DFT results

α-cristobalite SiO2(101) with 4.9 single Si-OH groups per nm², reaction O-SiH(NMe2)2* + H2O + H2O → O-SiH(NMe2)(OH)* + HNMe2 + H2O (co-reactant's ligand exchange; following O-H* + SiH(NMe2)3 → O-SiH(NMe2)2* + HNMe2; the grafted Si is bonded to one O of the surface), 1.63 nm² cell
functional: ωB97M-V//r2SCAN+rVV10
remark: not checked against measurements
joint adsorption energy of the two molecules in the pre-reaction state, bound if negative: -1.25 eV
energy change on going from the separated reactants to the separated products: -0.12 eV
overall reaction energy at the best site found, separated reactants to separated products: -0.51 eV
E_rxn with the gaseous product still adsorbed, relative to the separated reactants: -1.08 eV
combined desorption energy of both gas-phase products: 0.96 eV